{"formula": "transition state of the gas-phase ligand exchange Mo(CH2CHCH2)Cp(CO)2 + AlH3 → MoHCp(CO)2 + AlH2(CH2CHCH2)", "case": "step 1 of 2 on the singlet surface", "xc": "ωB97X-D3(BJ)", "Mo-C distance (bond that the reaction breaks) [Å]": 2.35, "Mo-C Mayer bond order (bond that the reaction breaks)": 1.38, "Al-H distance (bond that the reaction breaks) [Å]": 1.61, "Al-H Mayer bond order (bond that the reaction breaks)": 0.69, "Mo-H distance (bond that the reaction forms) [Å]": 2.31, "Mo-H Mayer bond order (bond that the reaction forms)": 0.21}
{"formula": "transition state of the gas-phase reaction Mo(MeCp)(CO)2(NO) + Si(OH)4 → Mo(OSi(OH)3)(CO)2(NO) + MeCpH", "case": "singlet path; second reactant: a molecular model of a silanol, in a model with no Si-H; surface modeled: silica; MeCpH: 1-methylcyclopentadiene", "xc": "ωB97X-D3(BJ)", "remark": "another of the model's groups binds in the highest saddle, which may lie too low", "Mo-C distance (breaking bond) [Å]": 2.62, "Mo-C Mayer bond order (breaking bond)": 0.67, "H-O distance (breaking bond) [Å]": 1.23, "H-O Mayer bond order (breaking bond)": 0.39, "Mo-O distance (forming bond) [Å]": 2.21, "Mo-O Mayer bond order (forming bond)": 0.38}
{"formula": "gaseous MoMeCl2⁺", "case": "triplet, cation of: dichloro(methyl)molybdenum", "xc": "ωB97X-D3(BJ)", "Mo-C distance [Å]": 2.030, "Mo-Cl distance (center to ligand) [Å]": 2.159, "C-Mo-Cl angle [degrees]": 109, "Cl-Mo-Cl angle [degrees]": 130}
{"formula": "vapor-phase ligand metathesis of MoCl5 with Al(CH3)3 giving Mo(CH3)Cl4 and Al(CH3)2Cl", "xc": "ωB97X-D3(BJ)", "Mo-C distance (new bond in the first product) [Å]": 2.09, "Mo-C Mayer bond order (new bond in the first product)": 1.12, "Hirshfeld charge on the Mo in the first product [e]": 0.66, "Al-Cl distance (new bond in the second product) [Å]": 2.11, "Al-Cl Mayer bond order (new bond in the second product)": 1.14, "Hirshfeld charge on the Al in the second product [e]": 0.58}
{"formula": "the gas-phase silylation MoH2Cp2 + SiH4 → MoH2(SiH3)Cp + CpH", "xc": "ωB97X-D3(BJ)", "Mo-C distance (reacting bond in the first reactant) [Å]": 2.22, "Mo-C Mayer bond order (reacting bond in the first reactant)": 2.41, "Hirshfeld charge on the Mo in the first reactant [e]": 0.35, "H-Si distance (reacting bond in the second reactant) [Å]": 1.48, "H-Si Mayer bond order (reacting bond in the second reactant)": 0.96}
{"formula": "an intermediate of the gas-phase ligand exchange MoH2Cp2 + Al(CH3)3 → MoH2(CH3)Cp + Al(CH3)2Cp", "case": "singlet, with both the old and the new bonds", "xc": "ωB97X-D3(BJ)", "Mo-C distance (bond that the reaction breaks) [Å]": 2.41, "Mo-C Mayer bond order (bond that the reaction breaks)": 0.85, "Al-C distance (bond that the reaction breaks) [Å]": 2.09, "Al-C Mayer bond order (bond that the reaction breaks)": 0.61, "Mo-C distance (bond that the reaction forms) [Å]": 2.30, "Mo-C Mayer bond order (bond that the reaction forms)": 0.58}
{"formula": "gaseous Mo(CO)2(NO)", "case": "name: dicarbonyl(nitrosyl)molybdenum", "xc": "ωB97X-D3(BJ)", "Mo-C distance (center to ligand) [Å]": 1.938, "Mo-N distance [Å]": 1.792, "C-Mo-C angle [degrees]": 84, "smallest C-Mo-N angle [degrees]": 91, "largest C-Mo-N angle [degrees]": 98}
{"formula": "the transition state of the gas-phase protolysis MoCp(CO)2(NO) + CH3OH → Mo(CH3O)(CO)2(NO) + CpH", "case": "singlet path", "xc": "ωB97X-D3(BJ)", "Mo-C distance (breaking bond) [Å]": 2.49, "Mo-C Mayer bond order (breaking bond)": 0.82, "H-O distance (breaking bond) [Å]": 1.29, "H-O Mayer bond order (breaking bond)": 0.33, "Mo-O distance (forming bond) [Å]": 2.06, "Mo-O Mayer bond order (forming bond)": 0.44}
{"formula": "gas-phase protolysis Mo(CH2CHCH2)Cp(CO)2 + HCl → MoCpCl(CO)2 + CH3CHCH2", "xc": "ωB97X-D3(BJ)", "Mo-C distance (reacting bond in the first reactant) [Å]": 2.20, "Mo-C Mayer bond order (reacting bond in the first reactant)": 1.98, "Hirshfeld charge on the Mo in the first reactant [e]": 0.38, "H-Cl distance (reacting bond in the second reactant) [Å]": 1.28, "H-Cl Mayer bond order (reacting bond in the second reactant)": 0.99}
{"formula": "the transition state of the gas-phase protolysis Mo(CH2CHCH2)Cp(CO)2 + HI → MoCpI(CO)2 + CH3CHCH2", "case": "singlet path", "xc": "ωB97X-D3(BJ)", "Mo-C distance (breaking bond) [Å]": 2.17, "Mo-C Mayer bond order (breaking bond)": 1.82, "H-I distance (breaking bond) [Å]": 2.03, "H-I Mayer bond order (breaking bond)": 0.52, "Mo-I distance (forming bond) [Å]": 3.98, "Mo-I Mayer bond order (forming bond)": 0.11}
{"formula": "gaseous Mo(vinyl)F5", "xc": "PBE0-D3(BJ)", "Mo-C distance (centre to ligand) [Å]": 2.103, "Mo-F distance (centre to ligand) [Å]": 1.839, "intrinsic atomic orbital charge on the central Mo [e]": 2.17, "Bader charge on the central Mo [e]": 2.96}
{"formula": "transition state of the gas-phase silylation MoH2Cp2 + SiH4 → MoH2(SiH3)Cp + CpH", "case": "reaction path with spin multiplicity 3", "xc": "ωB97X-D3(BJ)", "Mo-C distance (breaking bond) [Å]": 2.29, "Mo-C Mayer bond order (breaking bond)": 1.17, "H-Si distance (breaking bond) [Å]": 1.92, "H-Si Mayer bond order (breaking bond)": 0.23, "Mo-Si distance (forming bond) [Å]": 2.49, "Mo-Si Mayer bond order (forming bond)": 0.78}